We ran PBEsol on a sheet of Bi3SbO4Br4 (remark: doubtful) and found that its VBM depth below vacuum is 6.46 eV.
In experiments on GaS (P63/mmc), the ionisation energy is 6.5 eV. When a sheet of beta-GaS (space group P63/mmc) (3-layer slab) is calculated with LDA, the VBM depth below vacuum is 5.85 eV.
When a sheet of HfZrS4 (space group C2/m) (1 layer) is calculated with optB88-vdW, the VBM depth below vacuum is 6.71 eV.
We ran PBEsol on the LiScTe2(11-20) surface (space group R3m) (6.9 Å thick) and found that its VBM depth below vacuum is 5.24 eV.